* MoOI2 adsorbed on Mo(110): rev-vdW-DF2 (remark: some starts fell apart, so it may be short-lived) shortest bond from adsorbate Mo to surface Mo 2.37 Å, shortest bond from adsorbate I to surface Mo 2.82 Å, shortest bond from adsorbate O to surface Mo 2.08 Å, longest Mo-I bond length within the adsorbate 3.27 Å, Mo-O bond length within the adsorbate 2.22 Å
* Mo(N(CH3)2)4(NH3) adsorbed on Mo/N-terminated β-Mo2N(001): rev-vdW-DF2 (remark: some starts fell apart, so it may be short-lived) shortest bond from adsorbate Mo to surface Mo 2.91 Å, shortest bond from adsorbate N to surface Mo 2.17 Å, longest Mo-N bond length within the adsorbate 2.55 Å, longest C-N bond length within the adsorbate 1.48 Å